Calculations on the (010) surface of Fe3Si4 in C2/m (7.2 Å film) with r2SCAN yield a surface energy σ of 1.9 J m⁻².
Calculations on the (11-20) surface of CsNdS2 in R-3m (4.2 Å film) with r2SCAN+SOC (remark: doubtful: it includes the strain energy of another functional's geometry) yield a surface energy σ of 0.5 J m⁻².
With PET-MAD-S 1.6 (machine-learned potential), we obtain for the (110) surface plane of cubic AuSb in Fm-3m, #225 (4.0-Å-thick slab) a surface energy σ of 0.6 J m⁻².
Calculations on the (100) surface plane of orthorhombic Ti3PdAl2 in Cmmm, #65 (9.5-Å-thick slab) with HSE06 (remark: doubtful: it includes the strain energy of another functional's geometry) yield a surface energy σ of 2.0 J m⁻².
Calculations on the (010) surface plane of monoclinic IrSiTe in P2_1/c, #14 (12.5-Å-thick slab) with HSEsol (remark: doubtful: it includes the strain energy of another functional's geometry) yield a surface energy σ of 1.7 J m⁻².
Calculations on the (11-20) surface plane of trigonal InAl3N2P2 in P3m1, #156 (3.5-Å-thick slab) with PET-MAD-S 1.6 (machine-learned potential) yield a surface energy σ of 0.3 J m⁻².
With HSE06, we obtain for the (001) surface plane of orthorhombic Hf2TiNi2 in Immm, #71 (8.4-Å-thick slab) (remark: doubtful: it includes the strain energy of another functional's geometry) a surface energy σ of 2.2 J m⁻².
Calculations on the (0001) surface plane of rhombohedral MgAg4Al2 in R-3m, #166 (13.9-Å-thick slab) with HSE06 (remark: doubtful: it includes the strain energy of another functional's geometry) yield a surface energy σ of 0.7 J m⁻².
With HSE06, we obtain for the (100) surface of BaIn2Te4 in P4/nbm (12.7 Å film) a surface energy σ of 0.2 J m⁻².
Calculations on the (001) surface plane of monoclinic Pd2AsSe in P2_1/c, #14 (11.4-Å-thick slab) with AM05 (remark: doubtful: it includes the strain energy of another functional's geometry) yield a surface energy σ of 0.9 J m⁻².
With HSE06, we obtain for the (10-11) surface plane of rhombohedral AuAg4 in R-3m, #166 (9.9-Å-thick slab) (remark: doubtful: it includes the strain energy of another functional's geometry) a surface energy σ of 0.9 J m⁻².
With HISS, we obtain for the (100) surface of Sn2Te5 in C2/m (5.8 Å film) (remark: doubtful: it includes the strain energy of another functional's geometry) a surface energy σ of 0.1 J m⁻².
Calculations on the (100) surface of Hf4RhPd in Cmmm (9.2 Å film) with r2SCAN+SOC (remark: doubtful: it includes the strain energy of another functional's geometry) yield a surface energy σ of 1.9 J m⁻².
With r2SCAN, we obtain for the (001) surface plane of tetragonal LaPt2Zn4 in P4_2/mnm, #136 (10.5-Å-thick slab) a surface energy σ of 1.3 J m⁻².
With vdW-DF-cx, we obtain for the (10-10) surface plane of hexagonal SrAgIn in P-62m, #189 (13.5-Å-thick slab) (remark: doubtful: it includes the strain energy of another functional's geometry) a surface energy σ of 1.0 J m⁻².
Calculations on the (001) surface plane of tetragonal BaIr4Si4 in I4/m, #87 (4.1-Å-thick slab) with PBEsol yield a surface energy σ of 1.7 J m⁻².
With HSE06, we obtain for the (010) surface plane of monoclinic Ta2VO6 in C2/m, #12 (5.6-Å-thick slab) a surface energy σ of 1.1 J m⁻².
With HSE06, we obtain for the (0001) surface plane of rhombohedral Ta3W in R-3m, #166 (5.6-Å-thick slab) (remark: doubtful: it includes the strain energy of another functional's geometry) a surface energy σ of 3.2 J m⁻².
With HSE06, we obtain for the (10-10) surface plane of hexagonal Sc3GaO in P6_3/mmc, #194 (5.3-Å-thick slab) (remark: doubtful: it includes the strain energy of another functional's geometry) a surface energy σ of 1.3 J m⁻².
With r2SCAN, we obtain for the (010) surface plane of monoclinic HfZr2TiN4 in C2/m, #12 (6.3-Å-thick slab) a surface energy σ of 2.9 J m⁻².
Calculations on the (11-20) surface plane of rhombohedral Ge6SiC in R3m, #160 (7.6-Å-thick slab) with PET-OMAD-S (machine-learned potential) yield a surface energy σ of 0.8 J m⁻².
Calculations on the (10-10) surface plane of hexagonal Ti3Ir2Ge3 in P-62m, #189 (18.3-Å-thick slab) with PBEsol yield a surface energy σ of 2.2 J m⁻².
Calculations on the (10-10) surface plane of hexagonal ZrNi3Ge2 in P6_3/mmc, #194 (6.8-Å-thick slab) with MACE-MPA-0 (machine-learned potential) yield a surface energy σ of 1.7 J m⁻².
Calculations on the (001) surface plane of monoclinic Y2Hf2N3 in C2/m, #12 (10.9-Å-thick slab) with LDA (remark: doubtful: it includes the strain energy of another functional's geometry) yield a surface energy σ of 2.1 J m⁻².
With MACE-MPA-0 (machine-learned potential), we obtain for the (11-20) surface plane of rhombohedral Ru in R-3m, #166 (5.4-Å-thick slab) a surface energy σ of 3.0 J m⁻².
With HISS, we obtain for the (100) surface plane of tetragonal La2Y2Ge2O in I4/mmm, #139 (6.8-Å-thick slab) (remark: doubtful: it includes the strain energy of another functional's geometry) a surface energy σ of 1.1 J m⁻².
Calculations on the (001) surface plane of monoclinic LiMgCl2Br in P2_1/m, #11 (9.0-Å-thick slab) with rVV10 yield a surface energy σ of 0.3 J m⁻².
With BEEF-vdW, we obtain for the (010) surface plane of orthorhombic NbPtSi in Pnma, #62 (3.8-Å-thick slab) (remark: doubtful: it includes the strain energy of another functional's geometry) a surface energy σ of 2.3 J m⁻².
Calculations on the (11-20) surface plane of rhombohedral BaCu2In in R-3m, #166 (9.0-Å-thick slab) with PET-OMat-S (machine-learned potential) yield a surface energy σ of 0.7 J m⁻².
With r2SCAN+rVV10, we obtain for the (11-20) surface plane of rhombohedral Co2AgCu in R3m, #160 (5.2-Å-thick slab) (remark: doubtful: it includes the strain energy of another functional's geometry) a surface energy σ of 1.9 J m⁻².
Calculations on the (010) surface plane of monoclinic In2Ga3N3As2 in Cm, #8 (3.6-Å-thick slab) with HISS (remark: doubtful: it includes the strain energy of another functional's geometry) yield a surface energy σ of 0.4 J m⁻².
With PBEsol+D3, we obtain for the (10-10) surface of CaMg2S3 in P-3m1 (9.8 Å film) (remark: doubtful: it includes the strain energy of another functional's geometry) a surface energy σ of 1.7 J m⁻².